Simulation summary

With hybrid DFT (HSE06), we obtain for Y2AuCu3 [P4mm] a theoretical band-gap energy of 0.00 eV.

With HSE06+D3(BJ), we obtain for trigonal ordered TlGaS1.5Te0.5 [P3m1] (under 2 GPa) a theoretical band-gap energy of 0.74 eV.

Calculations on monoclinic ordered In0.75Ga0.25Se0.75S0.25 [Cm] ([001] axis strained uniaxially by +0.5%) with HISS yield a theoretical band-gap energy of 1.68 eV.

Calculations on WPt2Ni [P4/mmm] with hybrid DFT (HSE06) yield a theoretical band-gap energy of 0.00 eV.

With HISS, we obtain for orthorhombic Ni2Sn [Pmmn] a theoretical band-gap energy of 0.00 eV.

With r2SCAN+rVV10, we obtain for layered LiCoO2 [R-3m] (+2.4% uniaxial strain along [1-100]) a theoretical band-gap energy of 1.81 eV.

With DFT (r2SCAN), we obtain for tetragonal SrZrN2 [P4/nmm] (in the SrTiN2 lattice) a theoretical band-gap energy of 1.45 eV.

Calculations on cubic MgRuPdIn [F-43m] (-2.4% isotropic strain within the (111) plane) with hybrid DFT (HSE06) yield a theoretical band-gap energy of 0.00 eV.

With hybrid DFT (HSE06), we obtain for GaO [Immm] a theoretical band-gap energy of 3.13 eV.

Calculations on KBeAs [P-6m2] (on the lattice of KBeP) with hybrid DFT (HSE06) yield a theoretical band-gap energy of 1.51 eV.

Calculations on CdCN2 [R-3m] (+1.6% biaxial strain in the (11-20) plane, other dimensions held) with hybrid DFT (HSE06) yield a theoretical band-gap energy of 3.51 eV.

With hybrid DFT (HSE06), we obtain for hexagonal HfVS2Te2 [P-6m2] (in the HfMoS2Te2 lattice) a theoretical band-gap energy of 0.00 eV.